Computed values

Ba2EuReO6 in Fm-3m, (110)-oriented surface, film 11.9 angstroms in thickness by PBEsol (remark: not the ground state) -> net magnetization 0.7 μB/atom
Rh2Ni2Cu3 in C2/m by r2SCAN -> theoretical bandgap 0.0 eV
Fe2Pt3Ni in P4/mmm by PET-OMat-S (machine-learned potential) -> atomic volume 14 Å³/atom
RaGaAs in P3m1 by HSE06 -> average electron effective mass 0.33 m_0
Ti3TaGa2C2 in P3m1, Si_C (next to 6 Ti), 1/8 substitution by r2SCAN -> energy of substitution 3.8 eV
RbKPb2I6 in R3 by HSE06 -> theoretical widest gap in the density of states around E_F 2.571 eV, theoretical E_LUMO − E_HOMO 2.571 eV
RhPtGa4 in P4/mmm, Pb_Ga, 1/16 substitution by PBEsol -> lattice constant a 4.178 angstrom, c-axis length 5.976 angstrom, average distance from the dopant site to its 10 nearest neighbors 2.890 angstrom, ΔV/V (per-atom volumes) 2.878 %
GaAlBP3 in P3m1, Va_P^{0} (site 1 of 6), 48-atom supercell by r2SCAN -> total magnetic moment per cell 1 μ_B, highest spin magnetic moment among all atomic sites 0.378 μ_B
MgHgSe2 in Pna2_1, (100)-oriented surface, film 3.7 angstroms in thickness by PBEsol -> ionization potential (IP) 5.7 eV
Pt3AuZn4 in P4/mmm, (110)-oriented surface, film 6.0 angstroms in thickness by r2SCAN -> work function 4.7 eV
Zr2CuZn6 in P-3m1 by r2SCAN -> near-Fermi-level density of states (DOS, window half-width ≈ 0.2 eV) 0.531 states/eV per atom
SrPt2ZnIn in I-4m2, In_Sr^{0}, 25-atom supercell by HSE06 -> near-Fermi-level density of states (DOS, window half-width ≈ 0.4 eV) 0.343 states/eV per atom
Ca10Bi4O3 in I4/mmm by N12 -> near-Fermi-level density of states (DOS, window half-width ≈ 0.4 eV) 0.465 states/eV per atom
In2AlGa3P4As2 in C2 by GFN1-xTB (tight binding) -> longitudinal sound velocity v_l (polycrystalline) 4.998 km/s, transverse acoustic velocity v_T in polycrystalline form 2.641 km/s, Debye characteristic temperature from elastic data 306.7 K
NaSrLaF6 in P3 by PBEsol -> isotropic shear modulus μ (Hill approximation) 35.85 GPa, Young's modulus (Voigt–Reuss–Hill average) 91.76 GPa, c11 106.1 GPa, c12 43.52 GPa
MgYAuAg in F-43m, (110)-oriented surface, film 4.9 angstroms in thickness by HSE12+SOC (remark: doubtful: it includes the strain energy of another functional's geometry) -> specific surface energy 1.0 J m-2
Hf2Mo3Ge4 in P2_1/c, (100)-oriented surface, film 12.8 angstroms in thickness by HSE06 -> near-Fermi-level density of states (DOS, window half-width ≈ 0.2 eV) 0.433 states/eV per atom
Rb3WO3F3 in R3, N_O, 1/9 substitution by r2SCAN+rVV10 -> total magnetic moment per cell 1 μ_B
Au5Ag6Sn in Immm by r2SCAN+SOC (remark: doubtful: it includes the strain energy of another functional's geometry) -> formation energy -0.1 eV atom⁻¹
W2SeTe3 in P21/m by HSE12s -> theoretical smallest direct gap 1.206 eV
Sc2Pt4AlSi3 in P-4m2 by HSE06 -> near-Fermi-level density of states (DOS, window half-width ≈ 0.4 eV) 0.395 states/eV per atom
MnFe in P-6m2, (11-20)-oriented surface, film 4.9 angstroms in thickness by N12 (remark: doubtful) -> work function 3.7 eV
Sr2FeNiO6 in Fm-3m, Va_O^{0}, 40-atom supercell by HSEsol -> highest spin magnetic moment among all atomic sites 3.314 μ_B
CsAuTeSe2 in C2/c, (001) surface, 14.5 Å film by HSE06 -> electron affinity 3.0 eV